Computed values

* monoclinic Na4GaI5 (space group C2/m), (100) face, t_film = 13.1 Å: DFT-r2SCAN surface energy per unit area 0.30 J/m2
* rhombohedral MgBiO3 (space group R-3): MACE-MPA-0 (machine-learned potential) (remark: without LO-TO splitting) highest phonon wavenumber at q = 0 (without LO–TO splitting) 551 cm-1
* tetragonal Ta3Mo3C4 (space group P4mm), neutral point defect V_Ta (site 2 of 3), supercell of 40 atoms: DFT-r2SCAN mean radial displacement of the defect's first coordination shell (positive outward) -0.021 angstrom, largest host-atom relaxation distance 0.190 angstrom
* Sc2ZnSnN4 (space group Pm), neutral Sn-on-Sc antisite (site 2 of 2), 32-atom cell, from the pure elements: DFT (LDA) (remark: doubtful: it includes the strain energy of another functional's geometry) defect formation enthalpy ΔHf 4.63 eV
* Hf2TlC (space group P63/mmc), N substituting for C, 1 in 8: DFT-r2SCAN ΔE_sub -1.45 eV
* trigonal CaMn2Bi2 (space group P-3m1), neutral point defect V_Mn, 30-atom supercell, referenced to the pure elements: DFT-HSE06 (remark: doubtful: it includes the strain energy of another functional's geometry) defect formation enthalpy ΔHf 1.72 eV
* tetragonal MgAg2SnSe4 (space group I-4): DFT-HSE06 calculated maximum gap around the Fermi energy 1.299 eV, calculated occupied-unoccupied gap 1.299 eV
* HfZr5N5 (space group C2/m): DFT-HSE06 average DOS within approximately ±0.4 eV of the Fermi level 0.317 states/eV per atom
* RbCrF6 (space group R-3), (11-20) surface, 3.8 Å film: DFT-PBEsol calculated E_gap 0.00 eV
* tetragonal LaRu2Ge2 (space group I4/mmm): DFT-PBEsol calculated E_gap 0.00 eV
* cubic V6IrNi (space group Pm-3), point defect Au_Ir, sublattice concentration 1/4: r2SCAN+rVV10 average DOS within approximately ±0.4 eV of the Fermi level 1.044 states/eV per atom
* ScW (space group P4/nmm), (001) surface, 22.5 Å film: r2SCAN+SOC calculated E_gap 0.00 eV
* monoclinic CoCu5Al4 (space group C2/m), neutral point defect V_Cu (next to 6 Al and 4 Cu), 30-atom supercell, referenced to the pure elements: DFT-r2SCAN defect formation enthalpy ΔHf 1.38 eV
* BaAu3Si (space group P21/m), Sn substituting for Si, 1 in 6: DFT-PBEsol ΔE_sub 0.33 eV
* Cu4TeSe5 (space group Pmmn), I substituting for Se (next to 4 Cu), 1 in 20: DFT-r2SCAN average DOS within approximately ±0.4 eV of the Fermi level 0.578 states/eV per atom
* tetragonal LaYAgAl (space group P4mm), point defect In_Al, sublattice concentration 1/8: DFT (LDA) average DOS within approximately ±0.4 eV of the Fermi level 0.752 states/eV per atom